Calculated properties

| formula | symmetry | method | band center of the strongest IR absorption [cm^-1] | maximum IR mode intensity [km/mol] | total infrared intensity [km/mol] | ω$_{LO}$,max [cm^-1] |
|---|---|---|---|---|---|---|
| Ba3Gd4O9 | R3 | r²SCAN and HSE06 | 401 | 3250 | 13324 | 644 |